O vacancy near the amorphous ZrO2/amorphous Al2O3 interface, 0.0 Å into the amorphous Al2O3 from interface 1, at a site bonded to 2 Al + 1 Zr by DFT-r2SCAN (remark: one site in one model; shallow levels aren't counted; a lower structure may be missing) → equilibrium charge state for E_F = E_VBM of a-ZrO2 2 e, defect charge state with the Fermi level at the conduction band edge of amorphous ZrO2 0.00 e